crystal  case  functional  remark  min. Ni-C bond distance [Å]  maximum Ni–C bond length [Å]  height h above the top non-H atom of the adsorbate-free slab [Å]
Si(100)-(2×1), with one OH and one H on each dimer, and every OH on the same side of the row  Ni atom (in C10H10Ni; bonded to 8 C) of reacted NiCp2 (inserted into a surface Si-Si bond), coverage 0.85 per nm²  r2SCAN+rVV10  the surface is metastable, as it has a lower form; other products may be lower  1.89  2.15  2.7